| formula | symmetry | method | result |
|---|---|---|---|
| LaCu3Ti4O12 | Im-3 | r2SCAN+U | electric field gradient Vzz at La 0.00 ×10²¹ V/m²; electric field gradient Vzz at Cu -5.51 ×10²¹ V/m²; EFG asymmetry (Cu) 0.25; magnitude of e²qQ/h at the Cu site 29.3 MHz; highest NQR transition frequency for Cu 14.8 MHz; electric field gradient Vzz at Ti -0.81 ×10²¹ V/m² |
| RuSc₆P₂ | P-62m | r²SCAN | electric field gradient Vzz at Ru 9.03 ×10²¹ V/m²; EFG asymmetry (Ru) 0.00; magnitude of e²qQ/h at the Ru site 100 MHz; highest NQR transition frequency for Ru 30.1 MHz; electric field gradient Vzz at P 0.25 ×10²¹ V/m²; EFG asymmetry (P) 0.00 |
| SnCaI₄ | C2/m | r2SCAN+rVV10 | electric field gradient Vzz at Ca 0.13 ×10²¹ V/m²; EFG asymmetry (Ca) 0.57; magnitude of e²qQ/h at the Ca site 0.128 MHz; highest NQR transition frequency for Ca 0.027 MHz; electric field gradient Vzz at Sn 0.58 ×10²¹ V/m²; EFG asymmetry (Sn) 0.49 |
| In₃Pt₁₂Ti | P4/mmm | r²SCAN | electric field gradient Vzz at Ti -0.32 ×10²¹ V/m²; EFG asymmetry (Ti) 0.00; magnitude of e²qQ/h at the Ti site 1.91 MHz; highest NQR transition frequency for Ti 0.410 MHz |
| GdTlSe₄ | P4/nbm | r2SCAN+rVV10 | electric field gradient Vzz at Tl -4.39 ×10²¹ V/m²; EFG asymmetry (Tl) 0.00; electric field gradient Vzz at Gd 3.16 ×10²¹ V/m²; EFG asymmetry (Gd) 0.00; magnitude of e²qQ/h at the Gd site 97.0 MHz; highest NQR transition frequency for Gd 48.5 MHz |
| CoNiKCl₆ | P312 | r2SCAN+U+rVV10 | electric field gradient Vzz at Cl 14.2 ×10²¹ V/m²; EFG asymmetry (Cl) 0.95; magnitude of e²qQ/h at the Cl site 28.1 MHz; highest NQR transition frequency for Cl 16.1 MHz |
| Al₁₀Pd₂Sr | Cmcm | r²SCAN | electric field gradient Vzz at Sr -0.86 ×10²¹ V/m²; EFG asymmetry (Sr) 0.40; magnitude of e²qQ/h at the Sr site 6.36 MHz; highest NQR transition frequency for Sr 1.05 MHz; electric field gradient Vzz at Pd 1.57 ×10²¹ V/m²; EFG asymmetry (Pd) 0.83 |
| PuScCaO₆ | P-31c | r2SCAN+U | electric field gradient Vzz at Ca 0.20 ×10²¹ V/m²; EFG asymmetry (Ca) 0.00; magnitude of e²qQ/h at the Ca site 0.202 MHz; highest NQR transition frequency for Ca 0.043 MHz; electric field gradient Vzz at Sc 2.35 ×10²¹ V/m²; EFG asymmetry (Sc) 0.00 |
| YLaC | C2/m | r2SCAN+rVV10 | electric field gradient Vzz at C 0.60 ×10²¹ V/m²; EFG asymmetry (C) 0.25 |
| Ga₂ZrHf | I4₁md | r²SCAN | electric field gradient Vzz at Hf -5.90 ×10²¹ V/m²; EFG asymmetry (Hf) 0.11; magnitude of e²qQ/h at the Hf site 481 MHz; highest NQR transition frequency for Hf 103 MHz; electric field gradient Vzz at Zr -1.87 ×10²¹ V/m²; EFG asymmetry (Zr) 0.34 |
| AuMn₄S₈ | F-43m | r²SCAN | electric field gradient Vzz at Au 0.00 ×10²¹ V/m²; electric field gradient Vzz at Mn -0.86 ×10²¹ V/m²; EFG asymmetry (Mn) 0.00; magnitude of e²qQ/h at the Mn site 6.86 MHz; highest NQR transition frequency for Mn 2.06 MHz |
| Ag₂K₃RbSb₂ | Pm | r2SCAN+rVV10 | electric field gradient Vzz at Rb -2.83 ×10²¹ V/m²; EFG asymmetry (Rb) 0.25; magnitude of e²qQ/h at the Rb site 9.14 MHz; highest NQR transition frequency for Rb 4.62 MHz; electric field gradient Vzz at Ag -18.7 ×10²¹ V/m²; EFG asymmetry (Ag) 0.15 |